{"formula": "triclinic MgB2H6", "sg": "#1", "xc": "HSE06", "calculated direct gap Eg^dir [eV]": 6.59, "bandgap calculated with spin–orbit coupling (SOC) [eV]": 6.55}